First-principles data

DFT (r2SCAN) run on face-centered cubic Pd, shear strain of +1.12% between the [110] and [001] directions finished: electron-phonon coupling constant λ = 0.396, electrons' mean free path at 300 K = 7.834 nm
DFT-PBEsol run on fcc Cu finished: electron-phonon coupling constant λ = 0.118, electrons' mean free path at 300 K = 40.45 nm; vs experiment: electron–phonon coupling constant 0.08 (femtosecond pump-probe reflectivity)
DFT-PBEsol run on Na (Im-3m), +6.75% shear strain between [110] and [001] finished: electron-phonon coupling constant λ = 0.191, electrons' mean free path at 300 K = 37.47 nm; vs experiment: unstrained Na (Im-3m): electron–phonon coupling constant 0.16 (recommended thermodynamic lambda)
DFT (r2SCAN) run on AlB2-type ZrB2 (P6/mmm), +1% biaxial strain in the (10-10) plane, other dimensions held finished: electron-phonon coupling constant λ = 0.131, electrons' mean free path at 300 K = 43.93 nm
DFT-PBEsol run on B1 ZrC, under 4 GPa finished: electron-phonon coupling constant λ = 0.166, electrons' mean free path at 300 K = 23.94 nm
DFT-PBEsol run on CaF2-type PtGa2 finished: electron-phonon coupling constant λ = 0.659, electrons' mean free path at 300 K = 7.760 nm
DFT-PBEsol run on ZrLi (#221), using the ZrRu cell parameters finished: electron-phonon coupling constant λ = 0.708, electrons' mean free path at 300 K = 3.026 nm
DFT (r2SCAN) run on fcc Ca (#225), under 2 GPa (remark: doubtful) finished: electron-phonon coupling constant λ = 0.145